Task: estimate the r2SCAN molecular dynamics result for one impact of a neutral 50 eV Ar atom on Si(100)-(2×1) with F-saturated dimers (1 F on each dimer Si) (impinging normally, impact parameters 1.28 Å (F, 1.5 Å above the top) and 1.26 Å (Si, at the top), slab 0 K, depth below the host's uppermost atom, negative if above) (remark: one trajectory, not a mean).
Answer: kinetic energy of the projectile (at 330 fs) 3.12 eV

Task: estimate the r2SCAN molecular dynamics result for one impact of a neutral 50 eV Ar atom on pristine W(110) (incident axis tilted 75° from the surface normal, two top-layer W atoms 1.83 and 1.43 Å off axis, slab T = 0 K, depth from the top host atom (+ below, − above)) (remark: one trajectory, not a mean).
Answer: kinetic energy of the projectile (at 153.4 fs) 49.08 eV

Q: What does r2SCAN molecular dynamics give for one impact of a neutral 25 eV Ar atom on reconstructed bare β-Si3N4(0001) (along the surface normal, targeted 0.1 Å off the highest Si atom, path 0.10 Å from Si (0.6 Å below the top) and 1.66 Å from N (at the top), 0 K slab, depth zero at the host's highest atom, positive downward) (remark: one trajectory, not a mean)?
A: The kinetic energy of the projectile (at 1.2 fs) is 25.02 eV, the kinetic energy of the projectile (at 7.1 fs) is 24.94 eV, the kinetic energy of the projectile (at 13 fs) is 24.18 eV, the kinetic energy of the projectile (at 19.2 fs) is 20.20 eV, the kinetic energy of the projectile (at 25.2 fs) is 6.48 eV and the kinetic energy of the projectile (at 31.8 fs) is 0.51 eV.

Q: What does r2SCAN molecular dynamics give for one impact of a neutral 50 eV Ar atom on hydroxylated monoclinic HfO2(-111), with 2.3 terminal OH and 2.3 bridging OH per nm² (incident along the normal, aimed at a point 0.1 Å from the highest Hf atom, on a line that passes 1.78 Å from O 0.7 Å below the top and 0.10 Å from Hf 1.7 Å below the top, slab at 0 K, depths below the host's highest atom, negative above it) (remark: the pseudopotentials make the closest collision's repulsion too high; the total energy wasn't well conserved; one trajectory, not a mean)?
A: The kinetic energy of the projectile (at 26.7 fs) is 12.12 eV, the kinetic energy of the projectile (at 34.1 fs) is 20.90 eV, the kinetic energy of the projectile (at 40.5 fs) is 21.23 eV and the kinetic energy of the projectile (at 46.9 fs) is 21.28 eV.

Q: What does r2SCAN molecular dynamics give for one impact of a neutral 25 eV Ar atom on pristine Al(111) (0° off normal, aimed 0.1 Å from the uppermost Al, initial line of flight 0.10 Å from top Al and 1.54 Å from Al at depth 2.5 Å, T_sub = 0 K, depth w.r.t. the uppermost host atom (+ below, − above)) (remark: one trajectory, not a mean)?
A: The kinetic energy of the projectile (at 68.5 fs) is 0.01 eV, the kinetic energy of the projectile (at 111.9 fs) is 0.09 eV, the kinetic energy of the projectile (at 154.7 fs) is 0.32 eV, the kinetic energy of the projectile (at 197.6 fs) is 0.70 eV, the kinetic energy of the projectile (at 256 fs) is 1.27 eV and the kinetic energy of the projectile (at 283.3 fs) is 1.35 eV.

Q: What does r2SCAN molecular dynamics give for one impact of a neutral 15 eV Ar atom on a-SiO2 with an areal Si-CH3 density of 4.1 per nm² (incident along the normal, aimed at a point 0.1 Å from the middle of the widest gap between the top atoms, on a line that passes 1.83 Å from O 1.7 Å below the top and 1.53 Å from O 2.5 Å below the top, slab at 0 K, depth below the host's uppermost atom (above it counts as negative)) (remark: the total energy wasn't well conserved; one trajectory, not a mean; a learned potential made the glass)?
A: The kinetic energy of the projectile (at 52.3 fs) is 6.42 eV, the kinetic energy of the projectile (at 56.8 fs) is 4.62 eV, the kinetic energy of the projectile (at 107.8 fs) is 4.70 eV, the kinetic energy of the projectile (at 175.3 fs) is 2.30 eV, the kinetic energy of the projectile (at 296.8 fs) is 1.29 eV and the kinetic energy of the projectile (at 392.8 fs) is 1.34 eV.